Formula	Space group	System	Functional	Remark	Result
zinc-blende CdS	F-43m	Fe on Cd's site	r2SCAN with HSE06 band edges	this method missed its lab check on levels	zero phonon line (hole capture at charge 0) 1.19 eV; relaxation energy (hole capture at charge 0) 0.28 eV; mean phonon energy (hole capture at charge 0) 33 meV; lower bound on the Huang Rhys factor (hole capture at charge 0) 8.4; classical barrier to nonradiative capture (hole capture at charge 0) 0.73 eV; emission width at 300 K (hole capture at charge 0) 0.30 eV
B-Ta2O5	-	hydrogen at an interstitial site (H_i)	HSE06	a lower state may be missing; a charge may not be stable; not checked against measurements	zero phonon line (hole capture at charge 0) 4.45 eV; relaxation energy (hole capture at charge 0) 0.73 eV; mean phonon energy (hole capture at charge 0) 92 meV; lower bound on the Huang Rhys factor (hole capture at charge 0) 7.9; classical barrier to nonradiative capture (hole capture at charge 0) 4.74 eV; emission peak if radiative (hole capture at charge 0) 3.72 eV
GeAsSe	Pnna	carbon at an interstitial site (C_i)	DD-RSH-CAM	a lower state may be missing; this method missed its lab check on levels	zero phonon line (electron capture at charge +1) 1.45 eV; relaxation energy (electron capture at charge +1) 0.18 eV; mean phonon energy (electron capture at charge +1) 27 meV; classical barrier to nonradiative capture (electron capture at charge +1) 2.16 eV; emission peak if radiative (electron capture at charge +1) 1.26 eV; emission width at 300 K (electron capture at charge +1) 0.24 eV
MgO	-	iron incorporated on the magnesium sublattice (Fe_Mg)	r2SCAN with HSE06 band edges	this method missed its lab check on levels	zero phonon line (electron capture at charge +1) 3.29 eV; relaxation energy (electron capture at charge +1) 1.13 eV; mean phonon energy (electron capture at charge +1) 77 meV; lower bound on the Huang Rhys factor (electron capture at charge +1) 14.8; classical barrier to nonradiative capture (electron capture at charge +1) 1.04 eV; emission width at 300 K (electron capture at charge +1) 0.73 eV
cristobalite-like GeSe2	I-42d	chromium incorporated on the germanium sublattice (Cr_Ge)	r2SCAN+rVV10 with HSE06 band edges	this method missed its lab check on levels	zero phonon line (hole capture at charge -1) 1.21 eV; relaxation energy (hole capture at charge -1) 0.33 eV; mean phonon energy (hole capture at charge -1) 18 meV; lower bound on the Huang Rhys factor (hole capture at charge -1) 18.2; classical barrier to nonradiative capture (hole capture at charge -1) 0.60 eV; emission width at 300 K (hole capture at charge -1) 0.31 eV
InAl7N8	Cm	Mo on Al's site, an ordered alloy, on the 4b site with 4 N neighbours at a mean 1.90 Å	HSE06	-	zero phonon line (electron capture at charge +2) 2.96 eV; relaxation energy (electron capture at charge +2) 0.71 eV; mean phonon energy (electron capture at charge +2) 94 meV; lower bound on the Huang Rhys factor (electron capture at charge +2) 7.6; classical barrier to nonradiative capture (electron capture at charge +2) 1.77 eV; emission peak if radiative (electron capture at charge +2) 2.25 eV
ferroelectric LiTaO3	R3c	ruthenium incorporated on the tantalum sublattice (Ru_Ta)	r2SCAN with HSE06 band edges	-	zero phonon line (hole capture at charge -1) 3.10 eV; relaxation energy (hole capture at charge -1) 0.81 eV; mean phonon energy (hole capture at charge -1) 88 meV; lower bound on the Huang Rhys factor (hole capture at charge -1) 9.1; classical barrier to nonradiative capture (hole capture at charge -1) 1.63 eV; emission width at 300 K (hole capture at charge -1) 0.65 eV
YAl3N4	Cm	Cu on Al's site, an ordered alloy, on the 2a site with 4 N neighbours at a mean 1.96 Å	HSE06	this method missed its lab check on levels	zero phonon line (hole capture at charge -2) 2.22 eV; relaxation energy (hole capture at charge -2) 0.82 eV; mean phonon energy (hole capture at charge -2) 52 meV; lower bound on the Huang Rhys factor (hole capture at charge -2) 15.9; classical barrier to nonradiative capture (hole capture at charge -2) 0.59 eV; emission peak if radiative (hole capture at charge -2) 1.39 eV
α-Al2O3	-	iron at an interstitial site (Fe_i)	HSE06	a lower state may be missing; this method missed its lab check on levels	zero phonon line (electron capture at charge +3) 6.18 eV; relaxation energy (electron capture at charge +3) 1.14 eV; mean phonon energy (electron capture at charge +3) 92 meV; lower bound on the Huang Rhys factor (electron capture at charge +3) 12.4; classical barrier to nonradiative capture (electron capture at charge +3) 5.59 eV; emission peak if radiative (electron capture at charge +3) 5.04 eV
cubic Dy2O3	-	B on Dy's site, on the 8a site with 6 O neighbours at a mean 2.28 Å	r2SCAN with HSE06 band edges + a polaron self-interaction correction	-	zero phonon line (electron capture at charge +1) 4.14 eV; relaxation energy (electron capture at charge +1) 1.10 eV; mean phonon energy (electron capture at charge +1) 45 meV; lower bound on the Huang Rhys factor (electron capture at charge +1) 24.3; classical barrier to nonradiative capture (electron capture at charge +1) 2.11 eV; emission width at 300 K (electron capture at charge +1) 0.62 eV
3C-SiC	F-43m	Cd on Si's site	r2SCAN with HSE06 band edges	-	zero phonon line (hole capture at charge -1) 1.26 eV; relaxation energy (hole capture at charge -1) 0.24 eV; mean phonon energy (hole capture at charge -1) 72 meV; lower bound on the Huang Rhys factor (hole capture at charge -1) 3.3; classical barrier to nonradiative capture (hole capture at charge -1) 1.11 eV; emission width at 300 K (hole capture at charge -1) 0.33 eV
cubic Y2O3	Ia-3	Nb on Y's site, on the 8a site with 6 O neighbours at a mean 2.28 Å	HSE06	-	zero phonon line (hole capture at charge +1) 3.61 eV; relaxation energy (hole capture at charge +1) 1.15 eV; mean phonon energy (hole capture at charge +1) 70 meV; lower bound on the Huang Rhys factor (hole capture at charge +1) 16.5; classical barrier to nonradiative capture (hole capture at charge +1) 1.32 eV; emission peak if radiative (hole capture at charge +1) 2.46 eV
HfZrO4	Cmmm	Na on Hf's site	r2SCAN with HSE06 band edges + a polaron self-interaction correction	-	zero phonon line (electron capture at charge -2) 4.22 eV; relaxation energy (electron capture at charge -2) 1.48 eV; mean phonon energy (electron capture at charge -2) 51 meV; lower bound on the Huang Rhys factor (electron capture at charge -2) 29.1; classical barrier to nonradiative capture (electron capture at charge -2) 1.27 eV; emission width at 300 K (electron capture at charge -2) 0.74 eV
monoclinic As2Se3	P21/c	silicon incorporated on the selenium sublattice (Si_Se), 4e site, 2-fold As coordination, ⟨d⟩ = 2.43 Å	HSE06	a charge may not be stable	zero phonon line (hole capture at charge -1) 1.23 eV; relaxation energy (hole capture at charge -1) 0.78 eV; mean phonon energy (hole capture at charge -1) 8 meV; lower bound on the Huang Rhys factor (hole capture at charge -1) 97.3; classical barrier to nonradiative capture (hole capture at charge -1) 0.06 eV
zinc blende Ge0.5Si0.5	-	lanthanum incorporated on the germanium sublattice (La_Ge)	DD-RSH-CAM	not converged with the cell's size; a charge may not be stable; this method missed its lab check on levels	zero phonon line (electron capture at charge 0) 0.61 eV; relaxation energy (electron capture at charge 0) 0.19 eV; mean phonon energy (electron capture at charge 0) 23 meV; lower bound on the Huang Rhys factor (electron capture at charge 0) 8.3; classical barrier to nonradiative capture (electron capture at charge 0) 0.23 eV; emission peak if radiative (electron capture at charge 0) 0.42 eV
ZnO	-	platinum incorporated on the zinc sublattice (Pt_Zn)	DD-RSH-CAM	-	zero phonon line (electron capture at charge +2) 2.31 eV; relaxation energy (electron capture at charge +2) 1.03 eV; mean phonon energy (electron capture at charge +2) 64 meV; classical barrier to nonradiative capture (electron capture at charge +2) 0.39 eV; emission peak if radiative (electron capture at charge +2) 1.27 eV; emission width at 300 K (electron capture at charge +2) 0.66 eV